{"compound": "ZrPt3Al2", "space_group": "P63/mmc", "method": "r²SCAN", "Zr 4d contribution to N(E_F) in states per eV per Zr atom": 0.70, "Pt 5d contribution to N(E_F) in states per eV per Pt atom": 0.24, "Al 3p contribution to N(E_F) in states per eV per Al atom": 0.18}
{"compound": "Sc4HfN5", "space_group": "Immm", "method": "r²SCAN", "Sc 3d contribution to N(E_F) in states per eV per Sc atom": 0.20, "Hf 5d contribution to N(E_F) in states per eV per Hf atom": 0.28, "N 2p contribution to N(E_F) in states per eV per N atom": 0.044}
{"compound": "Nb2CTeSe", "space_group": "P3m1", "method": "r²SCAN+rVV10", "Nb 4d contribution to N(E_F) in states per eV per Nb atom": 0.32, "C 2p contribution to N(E_F) in states per eV per C atom": 0.022, "Te 5s contribution to N(E_F) in states per eV per Te atom": 0.006, "Te 5p contribution to N(E_F) in states per eV per Te atom": 0.17, "Se 4p contribution to N(E_F) in states per eV per Se atom": 0.086}
{"compound": "TiWMn", "space_group": "Cmcm", "method": "r²SCAN", "Ti 3d contribution to N(E_F) in states per eV per Ti atom": 0.34, "W 5d contribution to N(E_F) in states per eV per W atom": 0.28, "Mn 3d contribution to N(E_F) in states per eV per Mn atom": 0.33}
{"compound": "Mn3CAs", "space_group": "Cmcm", "method": "r²SCAN", "Mn 3d contribution to N(E_F) in states per eV per Mn atom": 0.43, "C 2p contribution to N(E_F) in states per eV per C atom": 0.17, "As 4s contribution to N(E_F) in states per eV per As atom": 0.017, "As 4p contribution to N(E_F) in states per eV per As atom": 0.19}
{"compound": "YFe2As2", "space_group": "I4/mmm", "method": "r²SCAN", "Y 4d contribution to N(E_F) in states per eV per Y atom": 0.41, "Fe 3d contribution to N(E_F) in states per eV per Fe atom": 0.38, "As 4s contribution to N(E_F) in states per eV per As atom": 0.012, "As 4p contribution to N(E_F) in states per eV per As atom": 0.10}
{"compound": "NbV3W4", "space_group": "P4/mmm", "method": "r²SCAN", "Nb 4d contribution to N(E_F) in states per eV per Nb atom": 0.45, "V 3d contribution to N(E_F) in states per eV per V atom": 0.81, "W 5d contribution to N(E_F) in states per eV per W atom": 0.58}
{"compound": "Mo5MnRh6", "space_group": "Cmmm", "method": "r²SCAN", "Mo 4d contribution to N(E_F) in states per eV per Mo atom": 0.64, "Mn 3d contribution to N(E_F) in states per eV per Mn atom": 0.40, "Rh 4d contribution to N(E_F) in states per eV per Rh atom": 0.37}